Simulation summary

When the recoil ejection of H from the surface of H-passivated 2×1 Ge(100) surface with each dimer atom capped by a single H (kick 50° from the outward normal at a random open azimuth to the outermost H, which has 1 H-Ge bond to the surface, 1.28 nm² cell at 0 K) is calculated with PBEsol on r2SCAN geometries (remark: the same calculation in r2SCAN missed its lab check on differences between elements' cohesive energies), the frozen-atom removal energy (to take neutral H far away with every atom frozen) is 3.15 eV.
We ran r2SCAN+rVV10 on r2SCAN geometries on the recoil ejection of Cl from the surface of hydroxylated α-Al2O3(0001), with 15.3 bridging OH per nm², then modified (OH replaced by Cl: 0.7 per nm²) (kick along the outward normal to the Cl atom, which has 1 Cl-Al bond to the surface and is outermost, 1.37 nm² cell at 0 K) (remark: not checked against measurements) and found that its frozen-atom removal energy (to take neutral Cl far away with every atom frozen) is 5.44 eV.
We ran RPBE on r2SCAN geometries on the recoil ejection of Cl from the surface of rearranged amorphous SiO2 with OH, then modified by replacing OH with Cl (0.7 per nm²) (Cl recoil perpendicular to and away from the surface, site 0.81 Å below the outermost atom, 1 Cl–Si surface bond, cell area 1.45 nm², 0 K) (remark: not checked against measurements; a learned potential made the glass) and found that its frozen-atom removal energy (to take neutral Cl far away with every atom frozen) is 4.74 eV.
We ran RPBE on r2SCAN geometries on the recoil ejection of InF from the surface of amorphous InGaZnO4 slab, bare before O was replaced by 2 F at 0.9 per nm² (kick along the outward normal to the group InF as a whole with ligands that it shared with its neighbours, which has 3 In-O and 1 F-Ga bonds to the surface and whose In lies 1.10 Å below the highest atom, 1.16 nm² cell at 0 K) (remark: not checked against measurements; a learned potential made the glass) and found that its frozen-atom removal energy (to take neutral InF far away with every atom frozen) is 5.65 eV.
We ran r2SCAN+rVV10 on r2SCAN geometries on the recoil ejection of O from the surface of O-modified Al(110) (4.4 O nm⁻² added to the bare surface) (outward normal impulse on an outermost oxygen atom bound to the surface via 2 aluminum neighbors, 0.90 nm² simulation cell at 0 K) (remark: the same calculation in r2SCAN missed its lab check on differences between elements' cohesive energies) and found that its frozen-atom removal energy (to take neutral O far away with every atom frozen) is 8.59 eV.
When the recoil ejection of H from the surface of diamond(100)-(2×1), with one H on each dimer atom (kick along the outward normal to the H atom, which has 1 H-C bond to the surface and is outermost, 1.01 nm² cell at 0 K) is calculated with RPBE on r2SCAN geometries (remark: the same calculation in r2SCAN missed its lab check on differences between elements' cohesive energies), the frozen-atom removal energy (to take neutral H far away with every atom frozen) is 4.52 eV.
When the recoil ejection of Cl from the surface of Cl-modified Cu(110) (16.7 Cl nm⁻² added to the bare surface) (chlorine at a depth of 2.61 Å from the slab's highest atom, attached through 2 Cl–Cu bonds, recoiling perpendicularly outward, 0 K, 0.72 nm² cell) is calculated with PBEsol on r2SCAN geometries (remark: the same calculation in r2SCAN missed its lab check on differences between elements' cohesive energies), the frozen-atom removal energy (to take neutral Cl far away with every atom frozen) is 4.71 eV.
When the recoil ejection of N from the surface of N-modified Mo(100) (2.5 N nm⁻² added to the bare surface) (outward normal impulse on an outermost nitrogen atom bound to the surface via 5 molybdenum neighbors, 0.79 nm² simulation cell at 0 K) is calculated with PBEsol on r2SCAN geometries (remark: the same calculation in r2SCAN missed its lab check on differences between elements' cohesive energies), the frozen-atom removal energy (to take neutral N far away with every atom frozen) is 8.41 eV.
We ran PBEsol on r2SCAN geometries on the recoil ejection of HfBr from the surface of initially bare monoclinic HfO2(-111), then modified (O replaced by 2 Br: 3.1 per nm²) (kick along the outward normal to the group HfBr as a whole with ligands that it shared with its neighbours, which has 4 Hf-O, 1 Hf-Br and 1 Br-Hf bonds to the surface and whose Hf lies 2.50 Å below the highest atom, 1.31 nm² cell at 0 K) (remark: not checked against measurements) and found that its frozen-atom removal energy (to take neutral HfBr far away with every atom frozen) is 19.12 eV.
We ran r2SCAN+rVV10 on r2SCAN geometries on the recoil ejection of As from the surface of GaAs(100)-(2×2), ending in As-S pairs (kick along the outward normal to the As atom, which has 2 As-Ga and 1 As-S bonds to the surface and is outermost, 1.28 nm² cell at 0 K) (remark: not checked against measurements) and found that its frozen-atom removal energy (to take neutral As far away with every atom frozen) is 5.26 eV.
We ran r2SCAN+rVV10 on r2SCAN geometries on the recoil ejection of SiBr from the surface of Si(100)(2×1) with H–Si–Si–H dimers after replacement of H by Br to a coverage of 3.4 × 10¹⁴ atoms/cm² (1.18 nm² cell, 0 K, initial velocity along the outward normal given to the whole SiBr unit, which is anchored by 3 Si-Si bonds and whose Si sits 2.07 Å below the top atom) (remark: the same calculation in r2SCAN missed its lab check on differences between elements' cohesive energies) and found that its frozen-atom removal energy (to take neutral SiBr far away with every atom frozen) is 6.66 eV.
When the recoil ejection of Zr from the surface of hydroxylated monoclinic ZrO2 (-111) surface with a bridging-OH density of 4.5 nm⁻² (zirconium at a depth of 2.05 Å from the slab's highest atom, attached through 6 Zr–O bonds, recoiling perpendicularly outward, 0 K, 1.33 nm² cell) is calculated with PBEsol on r2SCAN geometries (remark: not checked against measurements; the free atom's calculated spin isn't the real one's), the frozen-atom removal energy (to take neutral Zr far away with every atom frozen) is 24.10 eV.
When the recoil ejection of C from the surface of 4H-SiC(0001), with one OH on each top Si atom (kick along the outward normal to the C atom, which has 4 C-Si bonds to the surface and lies 2.67 Å below the highest atom, 0.98 nm² cell at 0 K) is calculated with RPBE on r2SCAN geometries (remark: not checked against measurements), the frozen-atom removal energy (to take neutral C far away with every atom frozen) is 12.66 eV.
When the recoil ejection of F from the surface of AlN(0001) carrying 3 F per 4 outermost Al (fluorine at a depth of 0.49 Å from the slab's highest atom, attached through 2 F–Al bonds, recoiling perpendicularly outward, 0 K, 1.00 nm² cell) is calculated with RPBE on r2SCAN geometries (remark: not checked against measurements), the frozen-atom removal energy (to take neutral F far away with every atom frozen) is 6.68 eV.
We ran RPBE on r2SCAN geometries on the recoil ejection of Ti from the surface of clean (100) surface of TiC (titanium at a depth of 0.10 Å from the slab's highest atom, attached through 5 Ti–C bonds, recoiling perpendicularly outward, 0 K, 0.75 nm² cell) (remark: not checked against measurements; the free atom's calculated spin isn't the real one's) and found that its frozen-atom removal energy (to take neutral Ti far away with every atom frozen) is 12.71 eV.
We ran r2SCAN+rVV10 on r2SCAN geometries on the recoil ejection of SiO2(OH)2 from the surface of Si0.5Ge0.5(100)-2×1:H (one per dimer atom) + O (13.1 per nm²) (kick along the outward normal to the group SiO2(OH)2 as a whole with ligands that it shared with its neighbours, which has 1 O-Ge and 1 O-Si bonds to the surface and whose Si lies 1.80 Å below the highest atom, 1.22 nm² cell at 0 K) (remark: not checked against measurements) and found that its frozen-atom removal energy (to take neutral SiO2(OH)2 far away with every atom frozen) is 10.53 eV.
When the recoil ejection of SO2 from the surface of O-modified monolayer MoS2 (11.5 O/nm²) (COM kick to SO2 along the outward normal, 2 S-O bonds to slab, group's S at depth 3.55 Å from topmost atom, A_cell = 1.40 nm², T = 0 K) is calculated with r2SCAN+rVV10 on r2SCAN geometries (remark: not checked against measurements), the frozen-atom removal energy (to take neutral SO2 far away with every atom frozen) is 4.97 eV.
When the recoil ejection of MgF from the surface of bare MgO(100) modified by 2:1 F-for-O replacement (8.5/nm²) (kick along the outward normal to the group MgF as a whole with ligands that it shared with its neighbours, which has 3 Mg-F, 1 Mg-O and 1 F-Mg bonds to the surface and whose Mg is outermost, 1.41 nm² cell at 0 K) is calculated with r2SCAN+rVV10 on r2SCAN geometries (remark: not checked against measurements), the frozen-atom removal energy (to take neutral MgF far away with every atom frozen) is 10.27 eV.
We ran r2SCAN on the recoil ejection of WCl from the surface of initially bare W(110), then modified (added Cl: 7.1 per nm²) (kick along the outward normal to the group WCl as a whole with ligands that it shared with its neighbours, which has 10 W-W, 1 W-Cl and 2 Cl-W bonds to the surface and whose W lies 1.93 Å below the highest atom, 0.85 nm² cell at 0 K) (remark: this method missed its lab check on differences between elements' cohesive energies) and found that its frozen-atom removal energy (to take neutral WCl far away with every atom frozen) is 10.36 eV.
When the recoil ejection of InF from the surface of fluorinated In2O3(111) (bixbyite) with 3.4 μ-F per nm² (outward normal kick, whole InF moiety with shared ligands, anchored by 3 In-O, 2 In-F and 2 F-In bonds, In 1.50 Å below the highest atom, 1.78 nm² cell, 0 K) is calculated with r2SCAN (remark: not checked against measurements), the frozen-atom removal energy (to take neutral InF far away with every atom frozen) is 9.99 eV.
When the recoil ejection of F from the surface of rearranged form of fluorinated wurtzite ZnO(10-10), with F (fluorine at a depth of 1.93 Å from the slab's highest atom, attached through 3 F–Zn bonds, recoiling perpendicularly outward, 0 K, 1.34 nm² cell) is calculated with r2SCAN (remark: not checked against measurements), the frozen-atom removal energy (to take neutral F far away with every atom frozen) is 6.25 eV.
When the recoil ejection of Ga from the surface of reconstructed β-Ga2O3(010) without any termination (recoil of an Ga lying 0.29 Å below the topmost atom (4 Ga-O bonds to the surface) at 50° to the outward normal, random open azimuth, 1.37 nm² supercell at 0 K) is calculated with HSE06 on r2SCAN geometries (remark: not checked against measurements), the frozen-atom removal energy (to take neutral Ga far away with every atom frozen) is 11.26 eV.
When the recoil ejection of O from the surface of Pt(111), with a quarter layer of O in fcc hollows (2×2) (kick along the outward normal to the O atom, which has 3 O-Pt bonds to the surface and is outermost, 1.07 nm² cell at 0 K) is calculated with r2SCAN (remark: this method missed its lab check on differences between elements' cohesive energies), the frozen-atom removal energy (to take neutral O far away with every atom frozen) is 4.28 eV.
We ran PBEsol on r2SCAN geometries on the recoil ejection of Cu from the surface of clean (111) surface of Cu2O (Cu recoil perpendicular to and away from the surface, site 1.23 Å below the outermost atom, 1 Cu–O surface bond, cell area 1.24 nm², 0 K) (remark: not checked against measurements) and found that its frozen-atom removal energy (to take neutral Cu far away with every atom frozen) is 3.80 eV.